Calculated properties

Q: What does HSE06 ΔSCF on r2SCAN geometries give for a Ga atom (neighbours O at 1.84, 1.89, 1.91, 1.94 and 2.12 Å; nearest metal Ga at 2.84 Å; 1.95 Å from the defect) at an O vacancy (charge +2; the missing O was bonded to 3 Ga; nearest metals Ga at 1.9 Å, Ga at 1.9 Å, Ga at 2.0 Å, Ga at 3.1 Å and Ga at 3.2 Å) in Ga₂O₃ (amorphous) (remark: not checked against measurements; a learned potential made the glass; without the cell's charged background, about 0.2 eV higher per unit of positive charge)?
A: The core-level Ga 2p binding-energy shift (relative to its element's mean in the defect-free film) is 0.38 eV.

Task: estimate the LAK ΔSCF on r2SCAN geometries result for a Ga atom (neighbours O at 1.89, 1.91, 1.93 and 2.09 Å; H at 1.62 Å; nearest metal Ga at 3.08 Å; 1.62 Å from the defect) at interstitial H (charge -1; as H on metal; nearest metals Ga at 1.6 Å, Ga at 2.3 Å, Ga at 2.8 Å, Ga at 2.9 Å and Zn at 3.0 Å) in amorphous Ga-Zn oxide (Ga:Zn = 5:1) (remark: not checked against measurements; a learned potential made the glass; usually not the lowest form at this charge; without the cell's charged background, about 0.2 eV higher per unit of positive charge).
Answer: core-level Ga 2p binding-energy shift (relative to its element's mean in the defect-free film) -0.43 eV

Q: What does HSE06 ΔSCF on r2SCAN geometries give for a Ga atom (with a share of the trapped electrons; neighbours O at 1.85, 1.97, 2.06 and 2.27 Å; nearest metal Zn at 2.74 Å; 1.43 Å from the defect) at an O vacancy (charge 0; the missing O was bonded to 2 In and 1 Ga; nearest metals Ga at 1.4 Å, In at 2.0 Å, In at 2.0 Å, Ga at 3.1 Å and Zn at 3.1 Å) in a-InGaZnO₄ (low density, 4.75 g/cc) (remark: not checked against measurements; a learned potential made the glass)?
A: The core-level Ga 2p binding-energy shift (relative to its element's mean in the defect-free film) is -0.85 eV.

Q: What does HSE06 ΔSCF on r2SCAN geometries give for a Ga atom (neighbours O at 1.79, 1.83, 1.89 and 1.99 Å; nearest metal Zn at 2.76 Å; 2.69 Å from the defect) at an O vacancy (charge +2; the missing O was bonded to 2 Ga and 1 Zn; nearest metals Ga at 1.8 Å, Zn at 2.5 Å, Ga at 2.6 Å, Ga at 2.7 Å and Ga at 3.4 Å) in amorphous GaZnO_x (Ga/Zn = 1/1) (remark: not checked against measurements; a learned potential made the glass; includes a lasting rearrangement of the glass; without the cell's charged background, about 0.2 eV higher per unit of positive charge)?
A: The core-level Ga 2p binding-energy shift (relative to its element's mean in the defect-free film) is 1.04 eV.

Q: What does HSE06 ΔSCF on r2SCAN geometries give for a Ga atom (with a share of the trapped electrons; neighbours O at 1.83, 1.83 and 2.00 Å; nearest metal Ga at 2.42 Å; 1.48 Å from the defect) at an O vacancy with one H 3.6 Å away (charge -1; as H on metal; the missing O was bonded to 2 Ga and 1 Zn; the metals nearest to the vacant site are Ga at 1.5 Å, Ga at 1.6 Å, Zn at 2.1 Å, Ga at 3.2 Å and Ga at 3.2 Å) in amorphous GaZnO_x (Ga/Zn = 2/1) (remark: not checked against measurements; a learned potential made the glass; metals trap two of the electrons; includes a lasting rearrangement of the glass; without the cell's charged background, about 0.2 eV higher per unit of positive charge)?
A: The core-level Ga 2p binding-energy shift (relative to its element's mean in the defect-free film) is -0.90 eV.